TeAsCl in P3m1, sheet, 1 layer; r2SCAN+D3(BJ); heat of formation -0.3 eV per atom
Mg<sub>2</sub>Si<sub>3</sub>O<sub>8</sub> in C2/m, monoclinic; hybrid DFT (HSE06); heat of formation -2.8 eV per atom
Mn<sub>2</sub>AlSi in P4/mmm, tetragonal; DFT (PBEsol); heat of formation -0.4 eV per atom
Nb<sub>2</sub>TiGe<sub>2</sub> in P4/mbm, tetragonal; WC (remark: doubtful: it includes the strain energy of another functional's geometry); heat of formation -0.6 eV per atom
MgPd4Ag4 in I4/mmm; BEEF-vdW; heat of formation -0.2 eV per atom
Ag<sub>2</sub>PdSnF<sub>8</sub> in P-1, triclinic; DFT (r2SCAN); heat of formation -1.9 eV per atom
Sc2ZnN in Cmcm; GAM (remark: doubtful: it includes the strain energy of another functional's geometry); heat of formation -0.7 eV per atom
Fe4CoPt3 in I4/mmm; DFT (r2SCAN); heat of formation -0.3 eV per atom